## Cl atom loss from gaseous Ti(SiH3)Cl3 to form Ti(SiH3)Cl2
r2SCAN-D4//ωB97X-D3(BJ) results
remark: not checked against measurements
BDE at 0 K: 4.54 eV

## monoclinic P21/c ZrO2 with 6.25% cation-site La doping and 1.56% of O sites vacant for charge compensation, polar-phase (001) in-plane lattice, ε_∥ = -2%, this phase in its lowest-energy epitaxial orientation, single quasirandom Zr30La2O63 supercell
DFT-LDA results
remark: not checked against measurements
average clamped static dielectric constant: 19.3
static ε^S_33 in the film frame, long axis along the normal and twofold axis in the plane: 16.7
mean electronic dielectric constant: 5.33
lowest principal static dielectric constant at constant strain: 16.6
intermediate principal value of the clamped static dielectric tensor: 20.1
highest principal static k value at fixed strain: 21.3

## pristine Mo(110), bis(ethylcyclopentadienyl)ruthenium adsorbed on a full inhibitor layer of bis(dimethylamino)dimethylsilane (bound by SiMe2(NMe2)2 → SiC6H17N2* + ½ H2; 2.0 per nm²), less one molecule per cell,, cell footprint 1.54 nm²
transition-state theory on optB88-vdW//r2SCAN+rVV10 results
remark: not checked against measurements; with estimated vibrations
molecular desorption activation energy from the local Arrhenius slope at 250 °C: 2.28 eV
log10 of the rate constant for non-dissociative desorption in s⁻¹ at 150 °C: -8.8
log10 of the rate constant for non-dissociative desorption in s⁻¹ at 250 °C: -3.5
log10 of the rate constant for non-dissociative desorption in s⁻¹ at 350 °C: 0.0

## MoSi2 (I4/mmm, no. 139), rhodium dopant on a silicon site (Rh(Si))
r2SCAN meta-GGA results
remark: not checked against measurements
formation energy relative to the most stable Rh site in the extreme Mo-rich limit, where a native defect has zero formation energy: 0.00 eV
formation energy relative to the most stable Rh site in the extreme Si-rich limit, where a native defect has zero formation energy: 6.81 eV
formation energy relative to the most stable Rh site, at the midpoint of the chemical potential range: 2.39 eV

## wurtzite-structure (B4) CoO(0001) with 5.7 bridging OH per nm², standing in for the native oxide of cobalt, MoO2Cl2 adsorbed on a full inhibitor layer of acetic acid (bound by AcOH + OH* → C2H3O2* + H2O; 5.7 per nm²), less one molecule per cell,, cell footprint 1.40 nm²
r2SCAN+rVV10 results
shortest chlorine–hydrogen distance, from the molecule to the surface: 2.42 angstrom
shortest oxygen–cobalt distance, from the molecule to the surface: 1.87 angstrom
shortest molybdenum–oxygen distance, from the molecule to the surface: 2.05 angstrom
Mo height of the precursor above the pristine layer's top heavy atom: -0.7 angstrom
net Bader charge of the adsorbed molecule: -0.28 e

## InGaZnO4 in the amorphous state, Ga atom (bonded to 4 O; 3.75 Å from the defect) at an O vacancy (charge +2; the missing O was bonded to 2 In and 1 Ga; nearest metals In at 2.3 Å, Ga at 2.9 Å, In at 3.0 Å, Ga at 3.7 Å and Ga at 3.8 Å)
LAK on r2SCAN geometries results
remark: such values missed their lab check; a learned potential made the glass
⁷¹Ga NMR quadrupolar coupling parameter C_Q: -15.0 MHz

## monoclinic HfO2 (P21/c), interstitial F, net spin 1 μB at charge 0 and 0 μB at charge -1, in a metastable form at charge -1
r2SCAN meta-GGA results
remark: from an extrapolated curve; such barriers missed their lab check, and real ones can be far lower
Marcus barrier height for electron trapping at the defect with charge 0: 0.75 eV

## dissociative electron ionisation of an isolated NbF2Cl molecule into NbFCl⁺, atomic fluorine and 2 outgoing electrons
PBE0-D3(BJ)//ωB97X-D3(BJ) results
remark: not checked against measurements
thermodynamic threshold energy at 0 K: 13.86 eV

## heavily B-doped Si3Ge (P-4m2) with 2.08% substitution on the Si sublattice (7.5×10²⁰ cm⁻³), ordered alloy, periodic array of neutral dopants, site beside 4 Si, at the undoped r2SCAN lattice, site symmetry -42m, no spin-orbit coupling
r2SCAN meta-GGA results
remark: not checked against measurements; another form is close in energy, and other methods may prefer it
dopant scattering strength for holes 0.32 eV from the band edge at scattering vector 0.57 Å⁻¹, as rms matrix element times cell volume: 34 eV Å³

## beta-N4Si3 (P63/m, no. 176), arsenic dopant on a nitrogen site (As(N)), N site, CN = 3 (Si), d_avg = 1.74 Å, M = 1 μB (q = -1), 0 μB (q = -2), metastable at q = -2
r2SCAN meta-GGA results
remark: one charge is never the lowest (negative U); such energies were too low in their lab check
vertical optical ionization energy, electron to the conduction band, initial charge state -2: 2.35 eV
vertical optical emission energy, defect to valence band, charge -2 before capture: 2.64 eV

## AlNi (Pm-3m, no. 221), S trapped at a vacancy of Ni, S coordination: 8 Al + 6 Ni, vacancy E_f included, S ref.: H2S with H2 evolved, Ni ref.: pure element
r2SCAN+rVV10 on rescaled r2SCAN geometries results
remark: not checked against measurements
E_sol (no ZPE): 2.68 eV
solution energy including r2SCAN zero-point energy: 2.56 eV

## amorphous organosilicate dielectric (SiCOH) containing one -CH3 group per silicon atom (simulated as Si22C22O33H66), one HCl molecule, most stable location in one simulation box, center-to-nearest-atom distance in undisturbed glass: 1.41 Å, shortest contact: H···O 1.78 Å
r2SCAN on r2SCAN+rVV10 geometries results
remark: not checked against measurements; the glass is a bond-switching model
incorporation energy relative to the isolated gas species (negative if bound): -0.22 eV

## dissociation of adsorbed SiBrI into SiI* and Br* on Si-terminated Mo3Si(110)
rev-vdW-DF2 results
remark: not checked against measurements
surface reaction energy ΔE, each adsorbate in its own cell: 0.00 eV

## AlN (P63mc, no. 186), C on N's site at the I2 stacking fault on (0001), in the q = -1 charge state
HSE06 on r2SCAN geometries results
remark: not checked against measurements
dopant segregation energy at the site closest to the fault plane, taken from the side of the polar fault with the lower dopant energy, negative values meaning segregation is favored: 0.296 eV
dopant segregation energy at the most favorable site near the fault, taken from the side of the polar fault with the lower dopant energy, negative values meaning segregation is favored: 0.001 eV

## an isolated pair of neutral K and Ir atoms, lowest electronic state found, relative to the separate atoms
scalar-relativistic CCSD(T) results
remark: not checked against measurements
V(r = 0.4 Å): 3882.9 eV
V(r = 0.45 Å): 2732.8 eV
V(r = 0.5 Å): 1970.8 eV
V(r = 0.6 Å): 1096.4 eV
V(r = 0.7 Å): 642.0 eV
V(r = 0.8 Å): 379.5 eV

## polar o-phase of HfO2 (Pca2_1) with Sn substituting 6.25% of the cations and 3.12% of the O sites left vacant without charge compensation, zero external stress, random alloy modelled by one Hf30Sn2O62 SQS
DFT (PBEsol) results
remark: not checked against measurements
average clamped static dielectric constant: 23.4
mean electronic dielectric constant: 5.35
long-axis (a) static dielectric constant, strain-clamped: 21.3
constant-strain static dielectric constant, b-axis component: 25.0
ε_33^S (static, polar axis c): 23.9

## tetragonal (P42/nmc) ZrO2 with Gd on 6.25% of the cation sites, Si on 3.12% of the cation sites and compensating vacancies on 1.56% of the O sites, stress-free, one quasi-random Zr29Gd2SiO63 cell
r2SCAN+rVV10 results
remark: not checked against measurements
Hill average of the bulk modulus, K_H: 201 GPa
isotropic aggregate shear modulus, (G_V + G_R)/2: 66 GPa

## CsCl-type ReTi
r2SCAN meta-GGA results
remark: not checked against measurements
electron-phonon coupling strength λ: 0.389
λ_tr: 0.381
ω_ln (log-averaged phonon frequency): 17.2 meV

## MgO (Fm-3m), N on O's site, charge 0, spin 1/2, about D3d symmetry, nucleus: N with 6 Mg at 2.13 to 2.14 Å, part of the defect and with the most spin
r2SCAN on HSE06 geometries results
remark: in a test radical the isotropic part was over 25% off the all-electron value
isotropic part of the nitrogen-14 hyperfine tensor: 33.5 MHz
¹⁴N anisotropic hyperfine constant b (A∥ = a + 2b): 35.4 MHz

## amorphous GaZnO_x (Ga/Zn = 1/5), O atom (bonded to 1 Ga and 3 Zn; 2.80 Å from the defect) at an O vacancy holding two H (charge 0; as two H on metals; the missing O was bonded to 4 Zn; nearest metals Zn at 1.7 Å, Zn at 1.8 Å, Zn at 2.8 Å, Zn at 2.9 Å and Zn at 3.7 Å)
LAK on r2SCAN geometries results
remark: such values missed their lab check; a learned potential made the glass
¹⁷O quadrupole coupling C_Q (eQV_zz/h): 2.31 MHz

## Mg on Hf(0001) in pseudomorphic registry
r2SCAN+rVV10 results
biaxial misfit strain relative to the film's own hcp (0001) plane (tensile positive): 0.3 %

## gaseous O2⁻, doublet, anion of: oxygen
ωB97X-D3(BJ) results
O-O internuclear distance: 1.326 angstrom

## single hydrogen atom at an oxygen vacancy site in a-In2O3, site average
HSE06 (relaxed in HSE06) results
remark: a learned potential made the glass; not checked against measurements; in r2SCAN it would probably ionise first at most sites
smallest activation energy for an elementary H jump between metal cations, charge state +1: 1.76 eV

## zincblende AlP, yttrium dopant on an aluminum site (Y(Al)), neutral, defect concentration 1 × 10²⁰ cm⁻³
HSE06 (partly with r2SCAN force constants) + T-matrix and Boltzmann transport results
remark: the same calculation in r2SCAN missed its lab check; from a small supercell, whose images affect the defect strongly
average defect scattering rate of 1 THz phonons from mass contrast alone: 0.21 ns⁻¹
average defect scattering rate of 1.5 THz phonons from mass contrast alone: 1.4 ns⁻¹
average defect scattering rate of 2 THz phonons from mass contrast alone: 7.7 ns⁻¹
average defect scattering rate of 3 THz phonons from mass contrast alone: 160 ns⁻¹
average defect scattering rate of 4 THz phonons from mass contrast alone: 72 ns⁻¹
average defect scattering rate of 6 THz phonons from mass contrast alone: 46 ns⁻¹

## polar orthorhombic (Pca21) ZrO2 with Ti on 6.25% of the cation sites, (111) film at -3% biaxial strain, one quasi-random Zr30Ti2O64 cell, uniform polarization reversal with the polar and spacer layers swapping roles
r2SCAN+rVV10 results
remark: not checked against measurements; the path passes a structure below both polar states
ferroelectric switching barrier: 23.0 meV per formula unit

## interstitial hydrogen in amorphous indium gallium oxide (In:Ga = 1:1), 180-atom supercell, sample 6, E_F at the CBM, referenced to ½H2
HSE06 hybrid DFT results
remark: a learned potential made the glass; the activation energy is too high, to judge by measurements
formation energy of the most stable site plus percolation barrier for migration, charge +1: 0.47 eV

## the reaction Mo(HBr)(NH2)* → Mo(NH2)* + HBr* on Mo/N-terminated β-Mo2N(001)
harmonic transition-state theory on rev-vdW-DF2 results
remark: this method missed its lab check on barriers
log10 k_fwd (s⁻¹) at 200 °C: 8.0
log10 k_fwd (s⁻¹) at 300 °C: 8.9
log10 k_fwd (s⁻¹) at 400 °C: 9.5
log10 k_b (s⁻¹ per site, unit coverages) at 300 °C: 9.9

## a free-standing (001) film of 6 cation layers cut from polar orthorhombic (Pca21) Hf0.5Zr0.5O2, polar axis c, Hf and Zr in alternate planes, 1×2 cell, with 2 × (OH⁻ added on the positive face and H⁺ added on the negative face) per 53 Å² cell
one-shot HSE06 on r2SCAN+rVV10 orbitals and geometries results
remark: not checked against measurements; sensitive to the arrangement of H; the k-mesh can miss a band edge
electron affinity from the bulk CBM at the positive polar surface: 1.71 eV
EA (bulk band edge, negative polar face): 0.75 eV

## the reaction CH3C(O)2CHC(CH3)O* → CH3C(CH)O* + CH3C(O)O* on Ir(211)
optB88-vdW//rev-vdW-DF2 results
remark: not checked against measurements
surface reaction energy ΔE, each adsorbate in its own cell: -1.69 eV

## elementary step CFO* + * → CF* + O* on Rh(211)
RPBE//rev-vdW-DF2 results
forward activation barrier from the adsorbed reactant: 1.64 eV

## C interstitial at the 61.9° Σ17 (1 -5 5)/(-7 -1 1) asymmetric GB of CaF2-type CoSi2, stability rank 76 (of 107 sites, from the most stable down) by ML interatomic potential, 0.99 solute atoms per nm² of area
RPBE results
remark: not checked against measurements; may depend on the cell's size
energy change on segregation from the most stable site in bulk CoSi2 (negative for binding): 0.67 eV

## polar orthorhombic (Pca21) HfO2 with Al on 6.25% of the cation sites, Si on 3.12% of the cation sites and compensating vacancies on 1.56% of the O sites, stress-free, one quasi-random Hf29Al2SiO63 cell
HSE06 hybrid DFT results
remark: not checked against measurements; the polar phase is strongly distorted; uncertain, as one strain is very soft
Hill average of the bulk modulus, K_H: 178 GPa
isotropic aggregate shear modulus, (G_V + G_R)/2: 64 GPa